compound & symmetry & system & functional & remark & result \\
\hline
Ru$_{2}$Al$_{3}$ & I4/mmm, #139 & potassium diffusion via vacancies, Al sublattice, paired with V_Al, rich limits at the elemental references or the onset of spontaneous vacancy formation, other compounds not considered & r²SCAN & this method missed its lab check; an upper bound; diffusion in real samples may be far faster & activation energy of diffusion with equilibrium vacancies, Ru-rich 3.02 eV; activation energy of diffusion with equilibrium vacancies, Al-rich 4.30 eV \\
fluorine-terminated α-phase Al$_{2}$O$_{3}$(1-102), terminal F 8.2 nm⁻², bridging F 8.2 nm⁻² & - & etch step *AlF + *O + HF(g) + HF(g) → *AlF-F + *O-H + HF(g), where F is shared with Al (HF splitting its H-F bond over AlF and O, with a second HF as the proton's relay), at a site with one Al that starts bonded to O at 1.83, O at 1.85, O at 1.88, O at 1.94, O at 2.00 and F at 1.93 Å, 1.22 nm² cell & HSE06-D3(BJ)//r2SCAN+rVV10 & not checked against measurements; a barrierless path may exist; a higher saddle may lie on the way; other bonds change too; the barrier may be largely the molecule's release from another site; the product isn't quite the equation's; the saddle covers only a later part of the step; the saddle covers only part of the step; the surface is metastable, as it has a lower form & E(TS) − E(adsorbed products) 2.40 eV \\
a-LaAlO$_{3}$ & - & reaction La-O + H2 → La-H + H-O of one molecule with one La-O bond, reaction at one typical 2.64 Å bond, where the attacked La has 7 O ligands and the departing O binds 2 Al and 1 La at 92° and 113° to that bond & rev-vdW-DF2 on r2SCAN+rVV10 geometries & the same calculation in r2SCAN+rVV10 missed its lab check on reaction energies; a learned potential made the glass; other bonds change too; the search is unsure in glasses with a metal; the attacked bond doesn't fully break & reaction energy relative to the gas-phase molecule and the pristine glass (negative = exothermic) 1.44 eV \\
CH$_{3}$CH(CH$_{3}$)OH* dissociation into CH$_{3}$CH(CH$_{2}$)OH* + H* on the Ru(0001) surface at an acac coverage of 2.5 nm⁻² & - & 1.59 nm² cell, acac: acetylacetonate & harmonic transition-state theory on rev-vdW-DF2 & this method missed its lab check on clean surfaces' barriers; any barrier to entering the layer is left out; may be too fast, as any rise to the separated fragments isn't counted & common logarithm of the reaction probability per surface collision from the gas phase at 300 °C, layer blocking not included -5.2 \\
gas-phase reaction CoCp2 + Si(NH2)4 → Co(NH2)Cp + Si(NH2)3(cyclo[CHCHCHCHCH]) & - & second reactant: a molecular model of an amino group; surface modeled: silicon nitride & ωB97X-D3(BJ) & - & first reactant's reacting Co–C bond length 2.08 Å; Mayer bond order (MBO) of the reactive Co–C bond in the first reactant 2.18; Hirshfeld stockholder charge of the first reactant's cobalt atom 0.12 e; d(Si–N) of the reacting bond in the second reactant 1.72 Å; MBO(Si–N) for the reacting bond in the second reactant 1.18; charge on the silicon centre in the second reactant by Hirshfeld partitioning 0.46 e \\
α-cristobalite SiO$_{2}$(101) slab with single (Q3) silanols at a coverage of 4.9 nm⁻² & - & C atom (in C5H13O2Si; bonded to 3 H and O; one of 2 alike) of the adsorbed product of the step O-H* + Si(nPr)(OMe)3 → O-Si(nPr)(OMe)2* + MeOH, surface concentration Γ = 0.61 nm⁻² & r2SCAN ΔSCF on r2SCAN+rVV10 geometries & not checked against measurements; the product may have lower forms & core-level C 1s binding-energy shift (relative to C bonded to 3 H and O in gaseous Si(nPr)(OMe)3, a mean over 3 such atoms) 0.13 eV; initial-state part of the C 1s shift (relative to C bonded to 3 H and O in gaseous Si(nPr)(OMe)3, a mean over 3 such atoms) 0.81 eV; final-state (screening) part of the C 1s shift (relative to C bonded to 3 H and O in gaseous Si(nPr)(OMe)3, a mean over 3 such atoms) -0.68 eV \\
a-TiO$_{2}$ & - & one N2 molecule, at rest in the lowest-energy site of one cell, centered 1.77 Å from the nearest atom of the pristine glass, shortest contact N–O 2.40 Å & r2SCAN+rVV10 & a learned potential made the glass; bonds of the glass change & sum of the net Bader charges of the molecule's atoms -0.04 e; intramolecular bond length 1.110 Å; largest atomic displacement u$_{max}$ (glass atoms only) 1.02 Å; host strain energy 0.52 eV \\
oxygen interstitial (O_i) in the vicinity of the monolayer MoS$_{2}$/a-Al$_{2}$O$_{3}$ interface & - & 0.4 Å into the monolayer MoS2 from interface 1, bonded to 1 S at charge 0, bonded to 2 Al + 1 H at charge -2 & r2SCAN+rVV10 & one site in one model; includes a wider rearrangement of the stack; the defect moves or rebonds away from this site; not converged with the cell's size; its depth differs with its charge; the same calculation in HSE06 missed its lab check & effective correlation energy U_eff at charge state -1 -1.40 eV \\
bixbyite In2O3 & Ia-3 & Ir on In's site, on the In site with 6 O neighbours at a mean 2.18 Å, net spin 1 μB at charge +1 and 0 μB at charge 0 & r²SCAN & such energies were too low in their lab check & E$_{opt}$ (vertical), electron photoionization to the conduction band from charge 0 0.72 eV \\
F-decorated V_N near the interface between Si$_{3}$N$_{4}$ and the polar Al$_{0.25}$Ga$_{0.75}$N surfaces & - & Al$_{0.25}$Ga$_{0.75}$N(0001) metal face/a-Si$_{3}$N$_{4}$ interface 1, 1.2 Å into the Si$_{3}$N$_{4}$ & HISS & one site in one model; not checked against measurements & binding energy with respect to atomic F (positive = exothermic binding), q = +2 → +2 6.82 eV; binding energy with respect to atomic F (positive = exothermic binding), q = +1 → +1 4.77 eV; binding energy with respect to atomic F (positive = exothermic binding), q = 0 → 0 5.45 eV; binding energy relative to an isolated F atom (positive if bound) with the Fermi level at the valence band maximum of Al$_{0.25}$Ga$_{0.75}$N 5.02 eV; binding energy with respect to free atomic fluorine for a mid-gap Fermi level in Al$_{0.25}$Ga$_{0.75}$N (positive means favourable) 5.62 eV; F binding energy relative to the gas-phase atom (positive when bound, electron chemical potential at the Al$_{0.25}$Ga$_{0.75}$N CBM) 4.48 eV \\
SiH2Cl adsorbed on Ru/Si-terminated CsCl-type RuSi(110) precovered with 2.1 tmm per nm² & - & 0.97 nm² cell, tmm: trimethylenemethane & RPBE//rev-vdW-DF2 & the same calculation in rev-vdW-DF2 missed its lab check on clean surfaces & reaction energy to form it from the gases SiH$_{4}$, HCl and H$_{2}$ -1.51 eV; change in E$_{ads}$ with respect to the pristine surface (positive = less strongly bound) 0.00 eV \\
Ni(tmeda)Cl2 adsorbed on Ni/Si-terminated NiSi(111) precovered with 5.2 CH3 per nm² & - & 1.54 nm² cell, tmeda: tetramethylethylenediamine & rev-vdW-DF2 & this method missed its lab check on clean surfaces; it may split as it lands; it binds differently on the clean surface & change in E$_{ads}$ with respect to the pristine surface (positive = less strongly bound) 1.60 eV \\
reaction CO* → C* + O* on Si-terminated tetragonal WSi2(112) precovered with 14.5 Si per nm² & - & in-plane cell area 1.24 nm² & harmonic transition-state theory on RPBE//rev-vdW-DF2 & the surface itself rearranges; the layer rearranges into a lower form than its reference; an adsorbed state may be short-lived; the search may have missed a lower arrangement of the layer & log10 of the reverse reaction rate per site in s⁻¹ at unit coverages and 300 °C -8.4 \\
a shorted capacitor of wurtzite Al0.67Sc0.33N (0001) between Mo(110) electrodes & - & 8 cation planes thick, ordered alloy with zigzag chains of the rarer cation, bcc Mo strained to fit the film, abrupt single-domain model, polarized from bottom to top, with one N moved from the film's outermost layer into the electrode at the top interface, one per 83 Å², neutral cell, planes counted from the interface that the polarization points away from & r2SCAN+rVV10 & not checked against measurements & average Bader charge of the cations in cation plane 1 2.18 e; average Bader charge of the cations in cation plane 2 2.23 e; average Bader charge of the cations in cation plane 3 2.23 e; average Bader charge of the cations in cation plane 4 2.23 e; average Bader charge of the cations in cation plane 5 2.23 e; average Bader charge of the cations in cation plane 6 2.23 e \\
aqueous-phase scission of the zirconium–oxygen bond in Zr(OH)$_{3}$-OZr(OH)$_{3}$ (a molecular model for ZrO$_{2}$) by H$_{3}$PO$_{4}$ & - & 3 extra explicit H2O, [etchant] = 1 M, incoming ligand coordinates to the metal first & LC-ωPBE-D3(BJ)/SMD//B3LYP-D4 & this method missed its lab check; includes the metal's uptake of water; the metal may hold too few waters; forms with a further bridge, which can be much lower, were left out & TS2 free energy referenced to the free reactants (H-transfer step, T = 25 °C) -112.2 kJ/mol; Gibbs free energy of TS3 (Zr-O bond cleavage) relative to the separated reactants at 25 °C -84.6 kJ/mol \\
the aqueous cleavage of the Si-P bond of SiH2(OH)-PH2 (a cluster model of phosphorus-doped silicon) by acid hydrolysis with H3O⁺ & - & 3 further explicit waters, etchant at 1 mol/L, direct path with no adduct & ωB97M-V/C-PCM//B3LYP-D4 & this method missed its lab check; no saddle was found, so a constrained structure stands in for it; probably too high, as the hydronium must stay beside the bond & Gibbs energy of the second transition state relative to the separated reactants (Si-O forms, Si-P breaks and H transfer, 25 °C) 54.5 kJ/mol \\
hafnium-doped, cation-deficient AlN, hexagonal BN-like polymorph with planarity enforced, 6.25% dopant and 2.08% compensating vacancies on cation sites & - & ε$_{xx}$ = ε$_{yy}$ = -2% referred to the wurtzite phase's (0001) plane, one SQS realization, Al$_{44}$Hf$_{3}$N$_{48}$ & r2SCAN+rVV10 & - & effective CN of Al 3.3; average bond length of Al 1.784 Å; effective CN of Hf 4.2; average bond length of Hf 1.988 Å; effective CN of N 3.2; average bond length of N 1.791 Å \\
the reaction CH3CH2I* → CH2CH2I* + H* on Mo(110) precovered with 10.7 O per nm² & - & 1.12 nm² cell & harmonic transition-state theory on RPBE//rev-vdW-DF2 & the layer has a lower arrangement that the search missed; the barrier may be too high, as the path starts above the reactants' lowest state; the layer rearranges into a higher form than its reference, and a lower one may exist; further bonds break past the saddle & log10 of the forward rate constant in s⁻¹ at 200 °C -3.7; log10 of the forward rate constant in s⁻¹ at 300 °C -1.0; log10 of the forward rate constant in s⁻¹ at 400 °C 0.9 \\
an As vacancy with added NH near the interface of Al2O3 on As-terminated In0.5Ga0.5As(001) & - & 1.1 Å into the In0.5Ga0.5As from interface 1, the upper As-terminated (001) face of In0.5Ga0.5As against Al2O3 & HISS & one site in one model; includes a wider rearrangement of the stack; not checked against measurements & E$_{B}$ vs. free NH radical, positive if bound, constant charge 0 4.49 eV; E$_{B}$ vs. free NH radical, positive if bound, constant charge -1 5.20 eV \\
amorphous mixed oxide of indium, gallium and zinc in the atomic proportions 1:3:6 & - & O atom (neighbours Ga at 1.81 Å (which has 3 O), Ga at 1.88 Å (4 O), Zn at 1.98 Å (4 O); 2.61 Å from the defect) at an O vacancy holding two H (charge 0; as two H on metals; the missing O was bonded to 2 Ga and 1 Zn; nearest metals Ga at 1.8 Å, Ga at 1.9 Å, Zn at 2.5 Å, Ga at 2.6 Å and Zn at 3.2 Å) & LAK ΔSCF on r2SCAN geometries & not checked against measurements; a learned potential made the glass & E$_{B}$(O 1s) − ⟨E$_{B}$(O 1s, defect-free film)⟩ 0.27 eV \\
(0001)-oriented GaN with OH (θ = 0.75) and H$_{2}$O (θ = 0.25) on separate top Ga atoms, after Br-for-OH substitution at an areal density of 2.9 × 10¹⁴ cm⁻² & - & reaction OH(surface) + HBr(g) → Br(surface) + H2O(g), surface area of 1.05 nm² per cell & HSE06//r2SCAN+rVV10 & not checked against measurements; a rebuilt layer, which a real surface needn't reach; the polar slab has an unscreened field; the starting surface has a lower form & mean reaction energy between zero coverage and this coverage -0.72 eV; mean reaction energy between 1.0 nm⁻² and this coverage -0.73 eV \\
interstitial Ca in amorphous HfO$_{2}$ & - & +2 charge state, Fermi level at the middle of the gap, averaged over supercells using the most stable site in each & HSE06 on r2SCAN geometries & not checked against measurements; a learned potential made the glass & solution energy referenced to the isolated Ca atom -5.86 eV \\
amorphous InGaZnO$_{4}$ surface model (OH coverage = 6.9 nm⁻²) & - & band of the W-F stretch of F bonded to W (the 2nd highest in wavenumber of 3 such; one mode per cell) at the reacting site before the step O-WF5* + H2O → O-WF4(OH)* + HF (earlier: WF6 binds at O-H and loses F as HF), in-plane cell area of 1.2 nm² & r2SCAN+rVV10 & one small patch, and a learned potential made the glass & mean bond distance of the stretching bonds 1.902 Å; axial component of the bond's Cartesian interatomic force constant 18.7 eV/Å² \\
NbN (niobium mononitride) & Fm-3m, #225 & under (001)[100] shear, all other stress components relaxed & r²SCAN & in r2SCAN the structure is unstable, or nearly so, even before it's strained & G (small strain) 65 GPa \\
4H-silicon carbide & P6$_{3}$mc, #186 & pair made of chlorine replacing carbon and phosphorus replacing silicon (Cl$_\text{C}$–P$_\text{Si}$), 4H polytype, charge +2, Cs symmetry, local vibrational mode: the highest of 3, mostly of atoms other than the defect's P, in a phonon gap & r²SCAN & - & fractional contribution to the mode kinetic energy from a C neighbour 1.80 Å away from the P of the defect 0.67; proportion of the vibrational mode's kinetic energy localised on the phosphorus of the defect 0.03 \\
a-SrTiO$_{3}$ & - & reaction Sr-O + NH3 → Sr-NH2 + H-O of one molecule with one Sr-O bond, at one 2.5 Å bond picked as typical, with the attacked Sr bonded to 8 O, and the leaving O to 1 Ti and 4 Sr at angles of 87°, 95°, 104° and 105° to the bond & transition-state theory on r2SCAN+rVV10 & not checked against measurements; a learned potential made the glass; other bonds change too; includes the molecule's move from another atom, where it may react more easily; the attacked bond doesn't fully break; no tunnelling or back reaction & log10 prefactor (s⁻¹, incl. ZPE term, 25 °C) 15.8; log10 prefactor (s⁻¹, incl. ZPE term, 400 °C) 14.5; log10 prefactor (s⁻¹, incl. ZPE term, 900 °C) 14.2 \\
TiSi (titanium monosilicide) & Pnma, #62 & silicon vacancy migration, self-diffusion, lattice parameters b < c < a & optB86b-vdW on r2SCAN geometries & not checked against measurements; activation energies built on it missed their lab check & 3D migration barrier 2.70 eV \\
dissociation of adsorbed Ta(CH$_{3}$)(NH$_{3}$)Cl$_{2}$ to adsorbed Ta(NH$_{3}$)Cl$_{2}$ and CH$_{3}$ on N-terminated ε-TaN(10-11) & - & - & r2SCAN+rVV10//rev-vdW-DF2 & this method puts whole depositions too far uphill & reaction energy with each species adsorbed separately -0.30 eV \\
Mn at the grain boundary of a Σ3 (112)[1-10] symmetric tilt bicrystal of fcc Cu & - & solute in place of Cu, solute density per area 1.6 nm⁻² & LDA + Landauer transport & the same calculation in r2SCAN missed its lab check on pure metals' clean boundaries; the functionals differ widely on the added resistance; what a magnetic solute adds depends strongly on the functional; may not be converged & excess specific resistance relative to the clean boundary 0.080 fΩ m²; RA product 0.181 fΩ m²; mean reflection coefficient for electrons 17.0 %; Landauer conductance per unit area 0.9361 ×10¹⁵ S/m² \\
reaction Rh(Me-amd)(CO)2* → Rh(CO)2* + Me-amd* on Rh(111) precovered with 1.9 Me-amd per nm² & - & 1.57 nm² cell, Me-amd: N,N'-dimethylacetamidinate & r2SCAN+rVV10//rev-vdW-DF2 & the same calculation in rev-vdW-DF2 missed its lab check on clean surfaces' barriers; the saddle has no imaginary mode on a rigid slab; the saddle is mainly another motion than the bond's breaking; the slab's lower magnetic state isn't used & activation barrier relative to the adsorbed reactant 0.12 eV; apparent activation barrier, referenced to the gas-phase reactant -3.89 eV \\
polar Pca2₁ phase of HfO$_{2}$ with 6.25 cat.% Ti & - & Hf$_{30}$Ti$_{2}$O$_{64}$ SQS (one configuration), (001) film strained biaxially by 0%, collective polarization reversal with role reversal of polar and spacer layers & r2SCAN+rVV10 & - & mean anion travel with respect to the cation sublattice 0.566 Å; effective charge per anion over the polarisation reversal path -1.95 e \\
TiSi$_{2}$ (titanium disilicide) & Cmcm, #63 & aluminum diffusion via vacancies, replacing silicon, paired with a silicon vacancy, with a < c < b & optB86b-vdW on r2SCAN geometries & not checked against measurements; activation energies built on it missed their lab check & migration energy along [100] 0.62 eV; in-plane (010) migration barrier, upper bound 0.63 eV; upper limit on the migration energy for diffusion in all three dimensions 1.89 eV; maximum saddle-point energy of the dopant-moving jumps, with the lowest dopant–vacancy pair as zero 0.37 eV \\